Calculated properties

Task: estimate the RPBE on rescaled r2SCAN geometries result for a free-standing 1.71 nm diameter [110] nanowire of TiAl [P4/mmm] (indices of the four-atom cell, 40 atoms per repeat, as Al20Ti20).
Answer: largest atomic moment, m_max 1.02 μB, minimum local magnetic moment (negative if antiparallel to the largest) -0.14 μB and sum of local magnetic moments per 40-atom cell 6.72 μB

Q: What does r2SCAN on rescaled PBEsol geometries give for a freestanding [111]-oriented nanowire, 0.56 nm in diameter, of Ni [Fm-3m] (14-atom repeat unit) (remark: a lower magnetic state may have been missed)?
A: The largest atomic moment, m_max is 0.90 μB, the minimum local magnetic moment (negative if antiparallel to the largest) is 0.71 μB and the sum of local magnetic moments per 14-atom cell is 11.72 μB.

Task: estimate the RPBE on rescaled r2SCAN geometries result for a freestanding 0.43-nm-thick (111)-oriented thin film of Al1 Os1 [Pm-3m] (5 atomic layers, symmetric Al termination) (remark: functionals differ widely on its moments).
Answer: largest atomic moment, m_max 0.00 μB

Q: What does r²SCAN give for cleavage through a sheet of interstitial C in the (111) plane of Rh [Fm-3m] (4.0 C per nm² or 1 per 4 primitive cells of the plane, neutral cell, cut between atomic planes 2.19 Å apart) (remark: r2SCAN probably overstates the clean faces' magnetism)?
A: The maximum local magnetic moment at a rigid opening of 1.4 Å is 0.48 μB, the maximum local magnetic moment at a rigid opening of 2.2 Å is 0.53 μB and the maximum atomic moment m_max in the large-separation limit of rigid cleavage is 0.57 μB.

Q: What does PBEsol on rescaled r2SCAN geometries give for a freestanding 0.65-nm-thick (11-20)-oriented thin film of Mo1 P1 [P-6m2] (4 atomic planes, ordered array of 5.6 H adatoms per nm² on the upper surface) (remark: functionals differ widely on its moments)?
A: The largest atomic moment, m_max is 0.12 μB, the minimum local magnetic moment (negative if antiparallel to the largest) is 0.00 μB and the sum of local magnetic moments per 9-atom cell is 0.16 μB.